DFT results

When neutral antisite B on the Pt sublattice (6-fold site) in BaLaPt$_8$B$_2$ (P6/mmm, No. 191) (36-atom supercell) is calculated with r²SCAN+D3(BJ), the density of states N(E) averaged over approximately E$_F$ ± 0.4 eV is 0.344 states/eV per atom.